Calculations on CH3CH2CH2* → CH3CH2CH* + H* on the Si-terminated TaSi2(10-12) surface with harmonic transition-state theory on optB88-vdW//rev-vdW-DF2 (remark: the same calculation in rev-vdW-DF2 missed its lab check on barriers) yield a base-10 logarithm of the forward reaction rate constant in s⁻¹ at 200 °C of 5.7, a base-10 logarithm of the forward reaction rate constant in s⁻¹ at 300 °C of 7.0, a base-10 logarithm of the forward reaction rate constant in s⁻¹ at 400 °C of 7.9 and a log10 of the reverse rate constant in s⁻¹ at 300 °C, per site at unit coverages of 8.1. With harmonic transition-state theory on r²SCAN+rVV10//rev-vdW-DF2, we obtain for the reaction Al(CH3)Br2* → AlBr2* + CH3* on Al-terminated Al3Ta(110) (remark: the same calculation in rev-vdW-DF2 missed its lab check on barriers; no saddle, and the path may rise further) a base-10 logarithm of the forward reaction rate constant in s⁻¹ at 200 °C of 6.7, a base-10 logarithm of the forward reaction rate constant in s⁻¹ at 300 °C of 8.0, a base-10 logarithm of the forward reaction rate constant in s⁻¹ at 400 °C of 8.7, a log10 of the reverse rate constant in s⁻¹ at 300 °C, per site at unit coverages of 13.1 and a log10 of the reactive sticking coefficient at 300 °C of 0.0. With harmonic transition-state theory on rev-vdW-DF2, we obtain for the reaction Ir(CH2CHCH2)2(CH2CCH2)* → Ir(CH2CHCH2)2* + CH2CCH2* on Ir(111) (remark: this method missed its lab check on barriers; only an estimate, as no saddle converged; further bonds break past the saddle) a base-10 logarithm of the forward reaction rate constant in s⁻¹ at 200 °C of 12.2, a base-10 logarithm of the forward reaction rate constant in s⁻¹ at 300 °C of 12.3, a base-10 logarithm of the forward reaction rate constant in s⁻¹ at 400 °C of 12.4 and a log10 of the reverse rate constant in s⁻¹ at 300 °C, per site at unit coverages of 9.1. With harmonic transition-state theory on RPBE//rev-vdW-DF2, we obtain for the reaction NbCl* + H* → Nb* + HCl* on Si-terminated NbSi2(10-12) a common logarithm of the rate constant of the forward reaction in s⁻¹ per site, at 200 °C and unit coverages of -15.8, a common logarithm of the rate constant of the forward reaction in s⁻¹ per site, at 300 °C and unit coverages of -10.8 and a common logarithm of the rate constant of the forward reaction in s⁻¹ per site, at 400 °C and unit coverages of -7.2. Calculations on the elementary step CCHCCHCO* + * → CHCCHC* + CO* on Ni(111) with harmonic transition-state theory on rev-vdW-DF2 (remark: this method missed its lab check on barriers) yield a base-10 logarithm of the forward reaction rate constant in s⁻¹ at 200 °C of 6.9, a base-10 logarithm of the forward reaction rate constant in s⁻¹ at 300 °C of 8.1, a base-10 logarithm of the forward reaction rate constant in s⁻¹ at 400 °C of 9.0 and a log10 of the reverse rate constant in s⁻¹ at 300 °C, per site at unit coverages of 0.1. Calculations on SiI3N(CH3)2* dissociation to N(CH3)2* + SiI3* on Si-terminated MoSi2(112) (tetragonal phase) with harmonic transition-state theory on optB88-vdW//rev-vdW-DF2 (remark: the same calculation in rev-vdW-DF2 missed its lab check on barriers; only an estimate, as no saddle converged; further bonds break past the saddle) yield a base-10 logarithm of the forward reaction rate constant in s⁻¹ at 200 °C of 8.2, a base-10 logarithm of the forward reaction rate constant in s⁻¹ at 300 °C of 9.2, a base-10 logarithm of the forward reaction rate constant in s⁻¹ at 400 °C of 9.9, a log10 of the reverse rate constant in s⁻¹ at 300 °C, per site at unit coverages of -2.6 and a log10 of the reactive sticking coefficient at 300 °C of -0.1. With harmonic transition-state theory on r²SCAN+rVV10//rev-vdW-DF2, we obtain for the reaction cymene* → cyclo[C(CH(CH2)(CH3))CHCHC(CH3)CHCH]* + H* on Ru(10-15) (cymene: p-cymene) (remark: the same calculation in rev-vdW-DF2 missed its lab check on barriers) a base-10 logarithm of the forward reaction rate constant in s⁻¹ at 200 °C of 9.2, a base-10 logarithm of the forward reaction rate constant in s⁻¹ at 300 °C of 9.9, a base-10 logarithm of the forward reaction rate constant in s⁻¹ at 400 °C of 10.4, a log10 of the reverse rate constant in s⁻¹ at 300 °C, per site at unit coverages of 5.0 and a log10 of the reactive sticking coefficient at 300 °C of 0.0. With harmonic transition-state theory on rev-vdW-DF2, we obtain for the bond scission of adsorbed CCHO that gives CCO* and H* on molybdenum (111) (remark: this method missed its lab check on barriers) a base-10 logarithm of the forward reaction rate constant in s⁻¹ at 200 °C of 8.1, a base-10 logarithm of the forward reaction rate constant in s⁻¹ at 300 °C of 9.0, a base-10 logarithm of the forward reaction rate constant in s⁻¹ at 400 °C of 9.7 and a log10 of the reverse rate constant in s⁻¹ at 300 °C, per site at unit coverages of 5.3. Calculations on the reaction CH2NC* → CHNC* + H* on Rh(111) with harmonic transition-state theory on r²SCAN+rVV10//rev-vdW-DF2 (remark: the same calculation in rev-vdW-DF2 missed its lab check on barriers; the slab's lower magnetic state isn't used) yield a base-10 logarithm of the forward reaction rate constant in s⁻¹ at 200 °C of 7.9, a base-10 logarithm of the forward reaction rate constant in s⁻¹ at 300 °C of 8.6, a base-10 logarithm of the forward reaction rate constant in s⁻¹ at 400 °C of 9.1 and a log10 of the reverse rate constant in s⁻¹ at 300 °C, per site at unit coverages of 7.8. Calculations on TiCl4* + H* → TiCl3* + HCl* on the Si-terminated C49-TiSi2(021) surface (lattice parameters a < c < b) with harmonic transition-state theory on rev-vdW-DF2 (remark: this method missed its lab check on barriers; the path may rise further; only an estimate, as no saddle converged) yield a common logarithm of the rate constant of the forward reaction in s⁻¹ per site, at 200 °C and unit coverages of 6.4, a common logarithm of the rate constant of the forward reaction in s⁻¹ per site, at 300 °C and unit coverages of 7.5 and a common logarithm of the rate constant of the forward reaction in s⁻¹ per site, at 400 °C and unit coverages of 8.2. With harmonic transition-state theory on r²SCAN+rVV10//rev-vdW-DF2, we obtain for MoO2* → MoO* + O* on the Mo/N-terminated β-Mo2N(001) surface (remark: the same calculation in rev-vdW-DF2 missed its lab check on barriers) a base-10 logarithm of the forward reaction rate constant in s⁻¹ at 200 °C of -7.9, a base-10 logarithm of the forward reaction rate constant in s⁻¹ at 300 °C of -4.2, a base-10 logarithm of the forward reaction rate constant in s⁻¹ at 400 °C of -1.6 and a log10 of the reverse rate constant in s⁻¹ at 300 °C, per site at unit coverages of 10.0. With harmonic transition-state theory on RPBE//rev-vdW-DF2, we obtain for CH3C(CH3)N* + O* → CH3C(CH2)N* + OH* on Co(0001) a common logarithm of the rate constant of the forward reaction in s⁻¹ per site, at 200 °C and unit coverages of 2.9, a common logarithm of the rate constant of the forward reaction in s⁻¹ per site, at 300 °C and unit coverages of 4.6, a common logarithm of the rate constant of the forward reaction in s⁻¹ per site, at 400 °C and unit coverages of 5.8 and a log10 of the reverse rate constant in s⁻¹ at 300 °C, per site at unit coverages of 9.0. With harmonic transition-state theory on r²SCAN+rVV10//rev-vdW-DF2, we obtain for the reaction Al(CH3)Cl2* → AlCl2* + CH3* on Al/Rh-terminated RhAl(110) (remark: the same calculation in rev-vdW-DF2 missed its lab check on barriers) a base-10 logarithm of the forward reaction rate constant in s⁻¹ at 200 °C of 8.7, a base-10 logarithm of the forward reaction rate constant in s⁻¹ at 300 °C of 9.2, a base-10 logarithm of the forward reaction rate constant in s⁻¹ at 400 °C of 9.6, a log10 of the reverse rate constant in s⁻¹ at 300 °C, per site at unit coverages of 9.8 and a log10 of the reactive sticking coefficient at 300 °C of 0.0. With harmonic transition-state theory on rev-vdW-DF2, we obtain for breakdown of CCHCHCCC already adsorbed on Al/Ir-terminated IrAl(110) into CCHCHC* and C2* (remark: this method missed its lab check on barriers) a base-10 logarithm of the forward reaction rate constant in s⁻¹ at 200 °C of -4.3, a base-10 logarithm of the forward reaction rate constant in s⁻¹ at 300 °C of -1.2, a base-10 logarithm of the forward reaction rate constant in s⁻¹ at 400 °C of 0.9 and a log10 of the reverse rate constant in s⁻¹ at 300 °C, per site at unit coverages of -0.2. With harmonic transition-state theory on optB88-vdW//rev-vdW-DF2, we obtain for SiHI3* → SiI3* + H* on Ni/Si-terminated NiSi(111) (remark: the same calculation in rev-vdW-DF2 missed its lab check on barriers; further bonds break past the saddle) a base-10 logarithm of the forward reaction rate constant in s⁻¹ at 200 °C of 11.3, a base-10 logarithm of the forward reaction rate constant in s⁻¹ at 300 °C of 11.5, a base-10 logarithm of the forward reaction rate constant in s⁻¹ at 400 °C of 11.7, a log10 of the reverse rate constant in s⁻¹ at 300 °C, per site at unit coverages of -1.3 and a log10 of the reactive sticking coefficient at 300 °C of 0.0. Calculations on the reaction Al(CH3)3* → Al(CH3)2* + CH3* on Al-terminated RuAl(100) precovered with 2.5 acac per nm² (1.61 nm² cell, acac: acetylacetonate) with harmonic transition-state theory on optB88-vdW//rev-vdW-DF2 (remark: the same calculation in rev-vdW-DF2 missed its lab check on clean surfaces' barriers; may be too fast, as any rise to the separated fragments isn't counted) yield a base-10 logarithm of the forward reaction rate constant in s⁻¹ at 200 °C of -4.7, a base-10 logarithm of the forward reaction rate constant in s⁻¹ at 300 °C of -1.8, a base-10 logarithm of the forward reaction rate constant in s⁻¹ at 400 °C of 0.3 and a log10 of the reactive sticking probability at 300 °C, assuming no blocking by the layer of -5.8. Calculations on CH3CH2CH3* → CH3CH2CH2* + H* on the Si-terminated NiSi2(111) surface with harmonic transition-state theory on rev-vdW-DF2 (remark: this method missed its lab check on barriers) yield a base-10 logarithm of the forward reaction rate constant in s⁻¹ at 200 °C of -3.2, a base-10 logarithm of the forward reaction rate constant in s⁻¹ at 300 °C of -0.6, a base-10 logarithm of the forward reaction rate constant in s⁻¹ at 400 °C of 1.3, a log10 of the reverse rate constant in s⁻¹ at 300 °C, per site at unit coverages of -3.5 and a log10 of the reactive sticking coefficient at 300 °C of -13.5. Calculations on the reaction Cu(acac)2* → Cu(CH3C(O)CHC(CH2)O)(acac)* + H* on Al-terminated θ-CuAl2(001) precovered with 2.7 CH3CH(CH2)CH3 per nm² (1.83 nm² cell, acac: acetylacetonate) with harmonic transition-state theory on RPBE//rev-vdW-DF2 (remark: the surface itself rearranges; it may split as it lands; the search may have missed a lower arrangement of the layer; may be too fast, as any rise to the separated fragments isn't counted) yield a base-10 logarithm of the forward reaction rate constant in s⁻¹ at 200 °C of 1.3, a base-10 logarithm of the forward reaction rate constant in s⁻¹ at 300 °C of 3.2 and a base-10 logarithm of the forward reaction rate constant in s⁻¹ at 400 °C of 4.5. Calculations on the reaction Al(CH3)2BrCl* + TiBr3* → Ti(CH3)Br3* + Al(CH3)BrCl* on Al-terminated Al3Ti(110) with harmonic transition-state theory on rev-vdW-DF2 (remark: this method missed its lab check on barriers; the program warned about an electronic state; the saddle is only one stage's, and another may be higher; DFT didn't follow the whole path) yield a common logarithm of the rate constant of the forward reaction in s⁻¹ per site, at 200 °C and unit coverages of 2.4, a common logarithm of the rate constant of the forward reaction in s⁻¹ per site, at 300 °C and unit coverages of 4.1 and a common logarithm of the rate constant of the forward reaction in s⁻¹ per site, at 400 °C and unit coverages of 5.2. With harmonic transition-state theory on rev-vdW-DF2, we obtain for the reaction BO* → B* + O* on Al/Co-terminated CoAl(110) (remark: this method missed its lab check on barriers) a base-10 logarithm of the forward reaction rate constant in s⁻¹ at 200 °C of -3.1, a base-10 logarithm of the forward reaction rate constant in s⁻¹ at 300 °C of -0.4, a base-10 logarithm of the forward reaction rate constant in s⁻¹ at 400 °C of 1.4 and a log10 of the reverse rate constant in s⁻¹ at 300 °C, per site at unit coverages of 6.1. Calculations on the dissociation of adsorbed CH2NH2 to adsorbed CH2 and NH2 on Si-terminated TiSi(210) (lattice constants b < c < a) with harmonic transition-state theory on r²SCAN+rVV10//rev-vdW-DF2 (remark: the same calculation in rev-vdW-DF2 missed its lab check on barriers) yield a base-10 logarithm of the forward reaction rate constant in s⁻¹ at 200 °C of 3.0, a base-10 logarithm of the forward reaction rate constant in s⁻¹ at 300 °C of 4.9, a base-10 logarithm of the forward reaction rate constant in s⁻¹ at 400 °C of 6.2 and a log10 of the reverse rate constant in s⁻¹ at 300 °C, per site at unit coverages of -1.6. Calculations on the reaction Ni(tmeda)Cl* + Al(CH3)3Cl* → Ni(tmeda)(CH3)Cl* + Al(CH3)2Cl* on Al/Ni-terminated NiAl(110) (tmeda: tetramethylethylenediamine) with harmonic transition-state theory on r²SCAN+rVV10//rev-vdW-DF2 (remark: the same calculation in rev-vdW-DF2 missed its lab check on barriers; the barrier may be far too high, as the path may not begin at the reactant's lowest pose; only an estimate, as no saddle converged; further bonds break past the saddle) yield a common logarithm of the rate constant of the forward reaction in s⁻¹ per site, at 200 °C and unit coverages of -12.5, a common logarithm of the rate constant of the forward reaction in s⁻¹ per site, at 300 °C and unit coverages of -8.0 and a common logarithm of the rate constant of the forward reaction in s⁻¹ per site, at 400 °C and unit coverages of -4.9. With harmonic transition-state theory on rev-vdW-DF2, we obtain for the reaction Ti(CH3CH(CH3)O)3* → Ti(CH3CH(CH3)O)2* + CH3CH(CH3)O* on N/Ti-terminated TiN(100) (remark: this method missed its lab check on barriers) a base-10 logarithm of the forward reaction rate constant in s⁻¹ at 200 °C of -3.3, a base-10 logarithm of the forward reaction rate constant in s⁻¹ at 300 °C of -0.7, a base-10 logarithm of the forward reaction rate constant in s⁻¹ at 400 °C of 1.1 and a log10 of the reverse rate constant in s⁻¹ at 300 °C, per site at unit coverages of 6.8. Calculations on the reaction CH3N(CH3)CHO* → CH3N(CH3)CO* + H* on Cu(111) with harmonic transition-state theory on optB88-vdW//rev-vdW-DF2 (remark: the same calculation in rev-vdW-DF2 missed its lab check on barriers) yield a base-10 logarithm of the forward reaction rate constant in s⁻¹ at 200 °C of 1.8, a base-10 logarithm of the forward reaction rate constant in s⁻¹ at 300 °C of 3.7, a base-10 logarithm of the forward reaction rate constant in s⁻¹ at 400 °C of 5.1, a log10 of the reverse rate constant in s⁻¹ at 300 °C, per site at unit coverages of 7.0 and a log10 of the reactive sticking coefficient at 300 °C of -6.9.